Calculated properties

[GAM] Y2Se2Te (Immm): arithmetic mean of the Voigt and Reuss shear moduli = 19.66 GPa, modulus of elasticity (Hill average) = 50.02 GPa, νH = 0.272, longitudinal wave velocity of the polycrystalline aggregate = 3.715 km/s, isotropic aggregate VS = 2.079 km/s